gaseous SiF3(OiPr), name: trifluoro(isopropoxy)silane by r2SCAN-D4//ωB97X-D3(BJ) (remark: not checked against measurements; the ion is at best metastable; a dipole-bound anion wouldn't show in this basis) → EA_ad -0.54 eV
gaseous TeOCl2, name: dichlorooxotellurium by CCSD(T)//ωB97X-D3(BJ) → EA_ad 2.62 eV
gaseous SeOF2, name: difluorooxoselenium by CCSD(T)//ωB97X-D3(BJ) → EA_ad 1.84 eV
gaseous HfCl3(thf), name: trichloro(tetrahydrofuran)hafnium by ωB97M-V//ωB97X-D3(BJ) (remark: not checked against measurements) → EA_ad 0.73 eV
gaseous Ir(MeCp)(C2H4)2, name: bis(ethylene)(methylcyclopentadienyl)iridium by PBE0-D3(BJ)//ωB97X-D3(BJ) (remark: not checked against measurements; the ion is at best metastable) → EA_ad -0.58 eV, vertical detachment energy of the anion 0.35 eV
gaseous GaMe2(OMe), name: methoxodimethylgallium by ωB97M-V//ωB97X-D3(BJ) (remark: not checked against measurements; the ion is at best metastable) → EA_ad -0.03 eV, vertical detachment energy of the anion 0.90 eV
gaseous MgCp2, name: bis(cyclopentadienyl)magnesium by PBE0-D3(BJ)//ωB97X-D3(BJ) (remark: not checked against measurements; the ion is at best metastable) → EA_ad -0.26 eV, vertical detachment energy of the anion 1.16 eV
gaseous GaMe(NMe2)2, name: bis(dimethylamido)(methyl)gallium by ωB97M-V//ωB97X-D3(BJ) (remark: not checked against measurements; the ion is at best metastable) → EA_ad -0.12 eV, vertical detachment energy of the anion 0.79 eV